DFT results

According to LDA, Se₃Cl₂ (space group P2₁/c) (under uniaxial strain of +2.4% in the [100] direction, other dimensions fixed) (remark: doubtful) has a hole eff. mass (directional harmonic avg.) of 1.595 m₀.
At the MACE-MPA-0 (machine-learned potential) level, Hf₂ZrNbO₈ (space group Pmm2) shows a lowest ω_opt(Γ) (< 0 if imaginary) of 54.31 cm^-1.
At the PBEsol level, Pb₂SeTe (space group R-3m) (constrained to the Sn₂SeTe lattice) shows a mean nearest-neighbor separation of 3.024 Å and a mean bond length between the Pb site and its 6 nearest neighbours of 3.059 Å.
According to WC, Hf5Si3 (space group P63/mcm) has an average DOS within approximately ±0.4 eV of the Fermi level of 0.459 states/eV per atom.
At the PBE+D4 level, SrCd2Ag (space group P4/mmm) (remark: doubtful: it includes the strain energy of another functional's geometry) shows a ΔEf of -0.11 eV atom⁻¹.
At the PBEsol level, Be2Cd2SeTe3 (space group C2) shows an isotropic aggregate VS of 2.099 km s⁻¹ and an elastic Debye temperature θD of 236.1 K.
According to PBE, PbSnSSe (space group Pmm2) (applied [010]–[100] shear of +4.5%) has a lowest ω_opt(Γ) (< 0 if imaginary) of 14.95 cm^-1.
According to PBE, BaZrAu₄Al₄ (space group P4mm) (at p = 2 GPa) has a relative change in volume ΔV/V0 of -2.237 %.
According to PBEsol, AlGa2P3 (space group I-4m2) (+3% biaxial strain in the (001) plane, other dimensions held) has a lowest ω_opt(Γ) (< 0 if imaginary) of 95.95 cm^-1, an average high-frequency dielectric constant of 10.24 and a zero-frequency electronic refractive index (directional average) of 3.200.
According to r2SCAN, a 2D form of W₂S₃Se (uniaxial strain εyy = +1%, y in-plane and ⊥ shortest lattice vector) (remark: doubtful) has an IP of 5.51 eV.
At the MACE-MPA-0 (machine-learned potential) level, PbGe₃O₈ (space group Cmmm) (constrained to the PbSn₃O₈ lattice) (remark: without LO-TO splitting) shows a highest-frequency Γ mode without LO–TO splitting of 548 cm^-1.
According to PBE+D3(BJ), AlBNP (space group P-6m2) (+3% [11-20] uniaxial strain) has a mean atomic volume of 14.3 Å³/atom.
According to PBE, IrCoAl₂ (space group P4/mmm) has a lowest ω_opt(Γ) (< 0 if imaginary) of 153.1 cm^-1.
According to PET-MAD-S 1.6 (machine-learned potential), GaInAsSb (space group P3m1) has a lowest ω_opt(Γ) (< 0 if imaginary) of 47.55 cm^-1.
According to LDA, Hf₈C₅ (space group R-3m) (+2% (0001) biaxial strain, out-of-plane dimension fixed) has a calculated VBM–CBM gap of 0.00 eV.
According to HSE06, Bi₄OSe₄Te (space group Cm) has a calculated smallest valence-to-conduction band gap at the same k-point of 0.562 eV.